Calculated properties

r²SCAN predicts that Ti2Pt9Zn (P4/mmm) has a states at the Fermi level of 0.54 per eV per atom. r2SCAN+rVV10 predicts that MgSb3 (Cmcm) has a states at the Fermi level of 0.56 per eV per atom. r²SCAN predicts that CoPdPt14 (Amm2) has a states at the Fermi level of 1.52 per eV per atom. r²SCAN gives Ni2RuZn (P4/mmm) a states at the Fermi level of 0.68 per eV per atom. r2SCAN+rVV10 gives AgKSbSe3 (P21/m) a states at the Fermi level of 0.58 per eV per atom. r²SCAN predicts that Ir3RuSi2 (Pmc21) has a states at the Fermi level of 0.40 per eV per atom. r²SCAN gives Y2Fe3Ge4 (Cmce) a states at the Fermi level of 0.47 per eV per atom. r²SCAN predicts that AlN3Ti2V2 (P63/mmc) has a states at the Fermi level of 0.25 per eV per atom. r²SCAN predicts that Cr8Cu3GaSe16 (R3m) has a states at the Fermi level of 0.31 per eV per atom. r²SCAN predicts that BaSrPd2In2 (P-3m1) has a states at the Fermi level of 0.60 per eV per atom. r²SCAN predicts that Ca3Ga2InMg3 (P-62m) has a states at the Fermi level of 0.50 per eV per atom. r²SCAN gives Mo3NbW (C2/m) a states at the Fermi level of 0.47 per eV per atom. r²SCAN gives Bi5MnZr10 (I422) a states at the Fermi level of 0.71 per eV per atom. r²SCAN predicts that CaIn5Ir (P4/mmm) has a states at the Fermi level of 0.32 per eV per atom. r²SCAN gives C36 HfFe2 (P63/mmc) a states at the Fermi level of 0.52 per eV per atom. r²SCAN predicts that Ga5ScZn (P4/mmm) has a states at the Fermi level of 0.26 per eV per atom. r²SCAN predicts that Ba11Bi9O30 (P-1) has a states at the Fermi level of 0.14 per eV per atom. r²SCAN gives La2Mn2Ni15 (R-3m) a states at the Fermi level of 0.77 per eV per atom. r²SCAN gives Sr2Pd6SiSb (C2/m) a states at the Fermi level of 0.41 per eV per atom. r²SCAN predicts that CuFeNi2 (Pmmm) has a states at the Fermi level of 0.52 per eV per atom. r²SCAN gives Am6O12Re (R-3) a states at the Fermi level of 0.42 per eV per atom. r²SCAN predicts that AuCuMgZr (F-43m) has a states at the Fermi level of 0.41 per eV per atom. r²SCAN gives Ag5Hf3 (P4/mmm) a states at the Fermi level of 0.60 per eV per atom. r2SCAN+rVV10 predicts that CsMo3Te3 (P63/m) has a states at the Fermi level of 0.12 per eV per atom. r²SCAN predicts that Al3Pt12Ta (P4/mmm) has a states at the Fermi level of 0.45 per eV per atom. r²SCAN gives YFe4B2 (Cmmm) a states at the Fermi level of 0.34 per eV per atom. r²SCAN gives Mg3Sc5 (Cmmm) a states at the Fermi level of 1.11 per eV per atom. r²SCAN predicts that CaPd4Al6 (P-6m2) has a states at the Fermi level of 0.31 per eV per atom. r²SCAN predicts that BCrFe (Ima2) has a states at the Fermi level of 0.37 per eV per atom. r²SCAN gives Au5Y (F-43m) a states at the Fermi level of 0.49 per eV per atom. r²SCAN predicts that CrO16Rh3Sr8 (I-42m) has a states at the Fermi level of 0.37 per eV per atom. r²SCAN gives CoIr3Ni2 (C2/m) a states at the Fermi level of 1.01 per eV per atom.